Calculated properties

Al3NP2 [Imm2, orthorhombic], at a pressure of 20 GPa / r2SCAN / lowest zone-center optical phonon frequency (negative if imaginary) 126.5 cm^-1
BaSiTeO6 [P-6c2, hexagonal] / r²SCAN+D3(BJ)-ATM / lowest zone-center optical phonon frequency (negative if imaginary) 61.23 cm^-1 / relative permittivity ε_r (electronic contribution, averaged over directions) 3.190 / mean long-wavelength refractive index 1.786 / birefringence (n_e − n_o) -0.091